Computed values

Crystal & Case & Functional & Remark & Initial-state Cu 2p core-level shift (CLS, binding-energy scale) from pristine bulk for one atom in the shell 4.8 Å from the defect center, higher in value of the shell's 2 site classes [eV] & Cu 2p binding energy shift relative to defect-free bulk in the initial-state approximation (single atom 5.9 Å from the defect centre) [eV] \\
\hline
cuprite Cu$_{2}$O & Cl$_{\mathrm{O}}$–Na$_{\mathrm{Cu}}$ complex, q = +1 & r2SCAN & such values missed their lab check, which had only other elements & 0.68 & 0.78 \\